compound	space group	case	theory	remark	result
amorphous InGaZnO4 cooled from the melt at 3 K/ps	-	In atom (bonded to 5 O and 1 H; to 6 O without the defect; 2.17 Å from the defect) at an O vacancy holding one H (charge +1; as H on metal; the missing O was bonded to 1 In, 1 Ga and 1 Zn; nearest metals Ga at 1.9 Å, Zn at 1.9 Å, In at 2.2 Å, Ga at 3.5 Å and Ga at 3.5 Å)	r²SCAN	such values missed their lab check, which had only other elements; a learned potential made the glass	C_Q (e²qQ/h) of ¹¹⁵In 168 MHz; asymmetry parameter of the nuclear quadrupole interaction 0.48
BN	-	recoiling B atom, hexagonal BN structure, bonded to 3 N, 192-atom cell at 0 K, at r2SCAN+rVV10's lattice, kicked about 3° off [-1010], 3° from pointing at a bonded neighbour, on a line that passes 0.1 Å from the N atom 1.4 Å ahead	r2SCAN molecular dynamics	-	maximum kinetic energy of any atom other than the PKA at a recoil energy of 39.1 eV 28.0 eV; maximum kinetic energy of any atom other than the PKA at a recoil energy of 42.8 eV 31.1 eV
N3≡Si• + SH near the polar-face Si3N4/GaN interface	-	Si3N4/GaN interface #2 (N-polar, (000-1)), 1.0 Å on the amorphous Si3N4 side	HSE06	one site in one model; the site was built around H, so may be tight; a lower structure may be missing; the passivant doesn't stay bonded at the defect; the defect moves or rebonds away from this site; not checked against measurements	SH removal energy to a free SH radical with EF at the GaN valence-band maximum 6.19 eV
initially bare Ge(100), with buckled dimers (p(2×2)), after adsorbing 9.4 S per nm²	-	reaction 1/2 S2(g) → S(surface), 1.28 nm² cell	rev-vdW-DF2//r2SCAN+rVV10	r2SCAN+rVV10 missed its lab check on metals; a rebuilt layer, which a real surface needn't reach	ΔEr averaged over coverage from 0 to this value -1.56 eV; coverage-averaged reaction energy, 6.2 nm⁻² → this coverage -1.25 eV
4H-SiC	P63mc	Pd on Si's site, 4H polytype, charge -2, spin 1, on the hexagonal site of Si, about C3v symmetry, nucleus: C with 3 Si at 1.81 to 1.83 Å and 1 Pd at 2.09 Å, 2.09 Å from the atom with the most spin, mean of 3 alike	HSE06	the ground state is unsure	carbon-13 contact hyperfine coupling 18.7 MHz; dipolar ¹³C hyperfine coupling constant T (A∥ = a_iso + 2T) 10.0 MHz; Voronoi spin population of the atom 0.235 electrons; local s-channel spin population (PAW-sphere projection) 0.009 electrons; site-projected net spin of p character (PAW sphere) 0.119 electrons
ordered In0.25Al0.75As	P-43m, No. 215	Pt_{Al} defect, ordered alloy	r2SCAN with HSE06 band edges + a polaron self-interaction correction	spin-orbit coupling matters here, and is left out; may be too deep; less sure for a partly filled d or f shell; a charge may not be stable	trap level Et − Ev (0/−1) 1.09 eV; trap depth Ec − Et (0/−1) 1.06 eV
near-interface Si vacancy in Al2O3/Si(001)	-	Si region, 8.6 Å from its upper (001) boundary with Al2O3 (interface no. 1), 4 Si in the site's first coordination shell	HSE06	one site in one model; a nearby site is lower; a lower state of another sort isn't counted; this method missed its lab check	effective electron correlation energy, U_eff, of the defect in charge state +1 0.48 eV
antiferrodistortive SrTiO3	-	Al_{Ti}-H_{i} complex, charge +1, spin 1/2, about C1 symmetry, nucleus: O with 2 Ti at 1.94 to 1.99 Å and 3 Sr at 2.63 to 2.85 Å, 5.25 Å from the atom with the most spin	r2SCAN on HSE06 geometries	some of the distortion may be the host's own; in a test radical the isotropic part was over 25% off the all-electron value	isotropic part of the ¹⁷O hyperfine tensor -5.95 MHz; ¹⁷O anisotropic HFCC A_aniso (A∥ = A_iso + 2A_aniso) -5.20 MHz
In-Ga-O in the amorphous phase (In:Ga at. ratio 1:2)	-	In atom (bonded to 6 O; 3.34 Å from the defect) at an O vacancy (charge +2; the missing O was bonded to 1 In and 2 Ga; nearest metals Ga at 2.1 Å, Ga at 2.2 Å, In at 2.9 Å, In at 3.3 Å and Ga at 3.4 Å)	r²SCAN	not checked against measurements; a learned potential made the glass; without the cell's charged background, about 0.2 eV higher per unit of positive charge; with the core hole its sign may differ	initial-state In 1s core-level shift (CLS) from the mean In binding energy in the defect-free film 0.61 eV; change in the atom's initial-state In 1s binding energy on introducing the defect 0.56 eV
In-Zn-O in the amorphous phase (In:Zn at. ratio 1:5)	-	O atom (bonded to 4 Zn; 3.55 Å from the defect) at an O vacancy (charge 0; the missing O was bonded to 2 In and 2 Zn; nearest metals In at 1.7 Å, Zn at 1.9 Å, Zn at 2.1 Å, In at 2.9 Å and Zn at 3.2 Å)	LAK on r2SCAN geometries	such values missed their lab check; a learned potential made the glass; it may ionize in a larger cell	oxygen-17 quadrupolar coupling C_Q -2.69 MHz
reaction O2* → 2 O* on Rh(211) precovered with 1.7 MeCp per nm²	-	1.78 nm² surface supercell	RPBE//rev-vdW-DF2	the layer has a lower arrangement that the search missed; counts from the reactant's rearranged layer; the top may be too high, as its layer is in a higher form than the reactant's	ETS − E(separately adsorbed products) 2.40 eV
bare monoclinic-phase ZrO2 (-111) substrate	-	C atom (in C12H10Co2O6; bonded to O and Co; one of 5 alike) of reacted dicobalt hexacarbonyl tert-butylacetylene (rearranged), coverage 0.75 × 10¹⁴ cm⁻²	r2SCAN on r2SCAN+rVV10 geometries	other products may be lower; less sure, as electrons probably drifted into a level that the hole pulls down	Bader charge of C with the core hole (hole charge included) 0.45 e; ΔN_Bader of the adsorbate (core-hole state minus ground state, overestimates charge transfer) 0.17
In-Zn-O in the amorphous phase (In:Zn at. ratio 5:1)	-	O atom (bonded to 3 In and 1 Zn; 3.44 Å from the defect) at an O vacancy holding two H (charge 0; as two H on metals; the missing O was bonded to 3 In; nearest metals In at 2.0 Å, In at 2.3 Å, In at 2.5 Å, Zn at 2.9 Å and In at 3.4 Å)	r²SCAN	not checked against measurements; a learned potential made the glass; with the core hole its sign may differ	initial-state O 1s core-level shift (CLS) from the mean O binding energy in the defect-free film 0.43 eV; change in the atom's initial-state O 1s binding energy on introducing the defect -0.16 eV
reaction of Ta(CH3O)4(NH2) with NH3 to form Ta(CH3O)3(NH2)2 and CH3OH in the gas phase	-	-	ωB97X-D3(BJ)	-	length of the first reactant's tantalum–oxygen bond undergoing reaction 1.92 Å; Mayer bond index for the Ta-O bond that reacts in the first reactant 1.04; Ta Hirshfeld charge (first reactant) 0.83 e; internuclear distance of the reacting H–N bond in the second reactant 1.01 Å; Mayer bond index for the H-N bond that reacts in the second reactant 1.00
hydroxyl-covered (0001) face of alpha-Al2O3 with 15.3 bridged OH groups/nm²	-	band of the wag of CH2 bonded to C and Zn (mixed with the rock of CH3 bonded to C; one mode per cell) at the reacting site after the step O-SiMe3* + ZnEt2 → O-ZnEt* + SiMe3Et (earlier: SiMe3(NMe2) binds at O-H and loses NMe2 as HNMe2), 1.4 nm² supercell	r2SCAN+rVV10	not checked against measurements; the product may have lower forms	surface-normal component of the infrared intensity per cell 0.0 km/mol
reaction Sc(CH3NCH2)(N(CH3)2)* → Sc(N(CH3)2)* + CH3NCH2* on Sc/Si-terminated ScSi(010) (axes c < a < b)	-	-	harmonic transition-state theory on r2SCAN+rVV10//rev-vdW-DF2	the same calculation in rev-vdW-DF2 missed its lab check on barriers	log10(kf/s⁻¹) at 200 °C -10.5; log10(kf/s⁻¹) at 300 °C -6.3; log10(kf/s⁻¹) at 400 °C -3.4; base-10 logarithm of the per-site reverse rate constant in s⁻¹ at 300 °C and unit coverages 8.7
amorphous Al2O3 on amorphous SiO2	-	Si atom (bonded to 3 O at 1.62 to 1.63 Å and 1 Si at 2.44 Å; 1.2 Å from the defect's centre; 5.6 Å into the amorphous SiO2 from the interface) at an O vacancy (charge 0; 4.8 Å into the amorphous SiO2 from the interface) in a stack	HSE06 ΔSCF	atoms' shifts narrowly missed their lab check; one small model of the interface; the frozen core made Si's shifts 12% too large in test molecules	Si 2p XPS peak shift toward higher binding energy from the average position inside the amorphous SiO2 before the defect is introduced -0.55 eV
Hf(CH3NCH2)(N(CH3)2)2Cp adsorbed on Si-terminated HfSi(210) (axes b < c < a)	-	-	rev-vdW-DF2	-	smallest bond length between Hf of the adsorbate and Si of the surface 2.73 Å; shortest adsorbate-surface Hf-Hf bond length 3.74 Å; smallest bond length between C of the adsorbate and Hf of the surface 2.42 Å; smallest bond length between H of the adsorbate and Hf of the surface 2.26 Å; smallest bond length between N of the adsorbate and Hf of the surface 2.27 Å; longest intra-adsorbate Hf-N bond length 2.44 Å
OH-terminated α-cristobalite SiO2(101) with 4.9 single Si-OH groups per nm²	-	band of the O-H stretch of weakly hydrogen-bonded OH bonded to Si (the higher in wavenumber of 2 such; 3 modes per cell) at the reacting site before the step O-H* + Hf(OiPr)4 → O-Hf(OiPr)3* + iPrOH, 1.6 nm² supercell	PBEsol	-	mean bond distance of the stretching bonds 0.979 Å
the aqueous cleavage of the Si-O bond of Si(OSiH3)F2-OSiH3 (a cluster model of SiO2) by F⁻	-	2 further explicit waters, etchant at 1 mol/L, a second alternative to the lowest path found, associative path	DLPNO-CCSD(T)/CBS//B3LYP-D4 plus ωB97M-V/SMD solvation	this method missed its lab check; rough, as a constrained structure stands in for a saddle	Gibbs energy of activation at 25 °C taken as the largest increase from the reactants or any preceding minimum 77.5 kJ/mol
polar orthorhombic (Pca21) Hf0.75Zr0.25O2 with Ba on 6.25% of the cation sites and compensating vacancies on 3.12% of the O sites	-	stress-free, one quasi-random Hf23Zr7Ba2O62 cell	LDA	not checked against measurements	polycrystalline bulk modulus in the Hill approximation 199 GPa; polycrystalline shear modulus in the Hill approximation 101 GPa
cleavage of CH3NHCCH* into CH3NCCH* and H* on the Al/Cu-terminated (101) surface of θ-phase CuAl2	-	-	harmonic transition-state theory on RPBE//rev-vdW-DF2	the surface itself rearranges	log10(kf/s⁻¹) at 200 °C -2.1; log10(kf/s⁻¹) at 300 °C 0.5; log10(kf/s⁻¹) at 400 °C 2.3; base-10 logarithm of the per-site reverse rate constant in s⁻¹ at 300 °C and unit coverages 4.9; log10 of the reaction probability per incident gas molecule at 300 °C -2.4
wurtzite AlN	P63mc	Mo on Al's site, charge 0, spin 1/2, about Cs symmetry, nucleus: Al with 4 N at 1.87 to 1.91 Å, 2.84 Å from the atom with the most spin, mean of 2 alike	DD-PBE0 on HSE06 geometries	the ground state is unsure	²⁷Al nuclear quadrupole coupling constant (NQCC) -3.51 MHz; Voronoi spin population of the atom 0.009 electrons
gaseous ZnCpEt	-	name: (cyclopentadienyl)(ethyl)zinc	G0W0@ωB97X-D3(BJ)//ωB97X-D3(BJ)	not checked against measurements	ionization energy of occupied level 8, counted from the highest, degenerate levels grouped 14.7 eV; ionization energy of occupied level 9, counted from the highest, degenerate levels grouped 16.0 eV; ionization energy of occupied level 10, counted from the highest, degenerate levels grouped 16.3 eV; ionization energy of occupied level 11, counted from the highest, degenerate levels grouped 17.7 eV; ionization energy of occupied level 12, counted from the highest, degenerate levels grouped 18.0 eV; ionization energy of occupied level 13, counted from the highest, degenerate levels grouped 19.7 eV
the reactant complex of the gas-phase ligand exchange TaH3Cl2 + AlH3 → TaH4Cl + AlH2Cl	-	singlet	r2SCAN-D4//ωB97X-D3(BJ)	not checked against measurements	H(298 K) − ΣH(free reactants, 298 K) -158.8 kJ/mol
C	Fd-3m	Mg on C's site next to interstitial C, charge -1, spin 1/2, about Cs symmetry, nucleus: C with 4 C at 1.50 to 1.56 Å, 2.17 Å from the atom with the most spin, mean of 2 alike	DD-PBE0 on HSE06 geometries	-	carbon-13 contact hyperfine coupling 43.4 MHz; dipolar ¹³C hyperfine coupling constant T (A∥ = a_iso + 2T) 4.05 MHz; Voronoi spin population of the atom 0.035 electrons
VSi2	P6_222, No. 180	boron trapped by the silicon vacancy, 5 Si and 5 V around the boron atom	r²SCAN	not checked against measurements	interstitial B–vacancy binding energy without zero-point correction (positive = attractive) 2.24 eV; E_bind(B_i–vacancy) incl. ZPE (attraction positive) 2.31 eV
amorphous In-Ga oxide (In:Ga = 2:1)	-	O atom (bonded to 2 In and 2 Ga; 3.04 Å from the defect) at interstitial H (charge -1; as a hydroxyl; nearest metals Ga at 2.4 Å, In at 2.5 Å, In at 2.6 Å, In at 2.6 Å and In at 2.9 Å)	r²SCAN	such values missed their lab check; a learned potential made the glass; it may ionize in a larger cell; metals trap two of the electrons, and in HSE06 such forms are almost never as stable as charge +1	oxygen-17 quadrupolar coupling C_Q 3.62 MHz; asymmetry parameter of the nuclear quadrupole interaction 0.17
amorphous ZnSnO3	-	reaction Zn-O + H2O → Zn-OH + H-O of one molecule with one Zn-O bond, at one 1.98 Å bond picked for a low product, with the attacked Zn bonded to 5 O, and the leaving O to 2 Zn and 2 Sn at angles of 94°, 102° and 108° to the bond, in the product	r2SCAN+rVV10	a learned potential made the glass; other bonds change too; the attacked bond doesn't fully break	internuclear distance r between the attacked zinc and the leaving oxygen 2.27 Å; Zn–O distance (attacked atom to the molecule's O) 2.18 Å; internuclear distance r from the transferred H to the O of the attacking molecule 3.23 Å; interatomic distance between the departing O and the migrating H 1.08 Å
amorphous oxide with a metal composition of In:Ga:Zn = 1:2:1	-	O atom (bonded to 1 In and 2 Ga; 2.59 Å from the defect) at interstitial H (charge -1; as a hydroxyl; nearest metals Ga at 2.5 Å, Ga at 2.5 Å, Ga at 2.8 Å, In at 2.8 Å and In at 3.0 Å)	r²SCAN	such values missed their lab check; a learned potential made the glass; it may ionize in a larger cell; metals trap two of the electrons, and in HSE06 such forms are almost never as stable as charge +1; includes a lasting rearrangement of the glass	oxygen-17 quadrupolar coupling C_Q 5.17 MHz; asymmetry parameter of the nuclear quadrupole interaction 0.56
2H-MoSe2:O (P63/mmc, [O] = 3.2×10²⁰ cm⁻³, 1% of Se sites)	-	layered bulk crystal, periodic neutral dopants, pristine r2SCAN+rVV10 cell, no SOC	TASK on r2SCAN+rVV10 geometries	the same calculation in HSE06 missed its lab check	calculated Eg(doped) − Eg(undoped), taken between host-like band edges -0.007 eV
Mo substituting for Co at the Σ5 (310)[001] symmetric tilt grain boundary in fluorite CoSi2	-	one impurity atom per 0.89 nm²	r²SCAN	not checked against measurements; a lower, rearranged form isn't counted; the host has moments that may be an artifact; the fracture surfaces are metastable	change in Griffith work of interfacial separation per solute atom (Rice-Wang, negative if embrittling), solute at the energetically preferred site on either fracture surface -0.36 eV; change in work of separation per unit area (solute at its most stable site on either fracture surface) -0.06 J/m²; free-surface segregation energy from its most stable form, off the lattice sites beside an empty Co site, in bulk CoSi2 (negative if bound) (solute at its most stable site on either fracture surface) -2.50 eV